Calculated properties

otherwise H-covered 4H-SiC(000-1) with bilayer steps, reaction PH3(g) → PH2* + H* (dissociative adsorption) at two neighbouring atoms of a step's edge (bare Si and bare Si), 2.62 nm² cell | RPBE//r2SCAN+rVV10 (remark: r2SCAN+rVV10 missed its lab check on barriers; a barrierless path may exist; a spin crossing wasn't calculated) | transition-state energy relative to the adsorbed state 0.30 eV | reverse activation energy 2.53 eV
the reaction CH2CHO* → CHCHO* + H* on Mo(321) | harmonic transition-state theory on rev-vdW-DF2 (remark: this method missed its lab check on barriers) | log10 of the forward rate constant in s⁻¹ at 200 °C 9.0 | log10 of the forward rate constant in s⁻¹ at 300 °C 9.7 | log10 of the forward rate constant in s⁻¹ at 400 °C 10.3 | common logarithm of the rate constant of the back reaction in s⁻¹ per site, at 300 °C and unit coverages 4.6
P at the coincidence interface of Rh(111) with N-terminated wurtzite AlN(000-1), one solute atom per 0.75 nm², matched at 4:3 surface cells, rotated by 30°, AlN strained by -0.1% and -0.1% | DFT (PBEsol) (remark: not checked against measurements; an idealized interface, with no sites tried inside the AlN) | solute segregation energy to the lowest-energy site from a substitutional site in bulk Rh (negative if bound) -1.39 eV
bare TiN(100) surface, reaction Mo(PhEt)2 → C16H19Mo* + H* (by C-H scission, on the surface's metal atoms; Mo(PhEt)2 = bis(ethylbenzene)molybdenum) at a full inhibitor layer of trimethoxy(propyl)silane (bound by Si(nPr)(OMe)3 → SiC5H13O2* + CH3O*; 1.7 per nm²), less one molecule per cell,, A = 1.78 nm² per cell | rev-vdW-DF2//r2SCAN+rVV10 (remark: not checked against measurements; its electronic state is in doubt) | ΔE, separated reactants → adsorbed products -0.91 eV